Calculated properties

## ilmenite-type O3SiZn (#148)
DFT-LDA results
remark: doubtful: it includes the strain energy of another functional's geometry
ΔHf: -2.55 eV per atom
experimental value: O3SiZn (phase not stated): formation enthalpy = -294.6 kcal/mol (298 K)

## PbFCl-type CaFI
PET-MAD-S 1.6 (machine-learned potential) results
second-order elastic constant C44: 13.53 GPa
Poisson's ratio from the Hill-averaged bulk and shear moduli: 0.260
polycrystalline P-wave velocity: 3.772 km/s
polycrystalline transverse sound velocity: 2.147 km/s
θD from elastic constants: 245.8 K

## trigonal Al2GaN3 (#156)
DFT (PBEsol) results
a-axis length: 3.124 Å
c-axis length: 7.650 Å
mass per unit volume: 4.256 g/cm^3
average nearest-neighbor distance: 1.901 Å
minimum first-shell distance around Al: 1.887 Å
maximum first-shell bond length around aluminum: 1.906 Å

## S2Sn, ultrathin sheet
DFT-LDA results
VBM depth below vacuum: 6.88 eV

## orthorhombic CGe4Si4Sn (#44)
DFT (r2SCAN) results
near-Fermi-level density of states (DOS, window half-width ≈ 0.2 eV): 0.083 states/eV per atom

## MoSSe, ultrathin sheet
DFT-LDA results
lowest ω_opt(Γ) (< 0 if imaginary): 124.7 1/cm

## Sb2Te3, ultrathin sheet
DFT (PBEsol) results
lowest ω_opt(Γ) (< 0 if imaginary): 47.99 1/cm

## tetragonal AsLuPb2S6 (#123)
revTPSS results
remark: doubtful: it includes the strain energy of another functional's geometry
ΔHf: -0.42 eV per atom

## tetragonal DyNi9Si2 (#141)
DFT (PBE) results
volume per atom: 12.2 Å³/atom

## ordered InSe0.5S0.5, ultrathin sheet
DFT (PBEsol) results
remark: doubtful
CBM depth below vacuum: 4.33 eV

## rhombohedral Ga2NSb (#160)
DFT (r2SCAN) results
near-Fermi-level density of states (DOS, window half-width ≈ 0.2 eV): 0.269 states/eV per atom

## monoclinic ordered Zr0.5Hf0.5O2 (#14), -1.5% uniaxial strain along [001]
PBE0@PBE results
computed minimum direct energy gap: 6.463 eV

## orthorhombic NbO5Ta (#26), +2.4% biaxial strain in the (010) plane
DFT (PBEsol) results
volume per atom: 18.2 Å³/atom

## trigonal ordered Si0.5Ge0.5 (#156), +1.6% biaxial strain in the (0001) plane, other dimensions held
DFT (PBEsol) results
strain energy Es: 6.871 meV per atom
mean in-plane normal stress in the tension-positive convention: 3.131 GPa

## monoclinic ordered W0.5Mo0.5Te2 (#6)
PBE+D3(BJ) results
minimum first-shell distance around Te: 2.688 Å
maximum first-shell bond length around tellurium: 2.813 Å

## orthorhombic LiMgP (#62)
DFT (PBEsol) results
harmonic average of the effective mass of holes over crystal directions: 0.405 m₀
VRH shear modulus G: 41.58 GPa
Hill-averaged Young's modulus: 99.26 GPa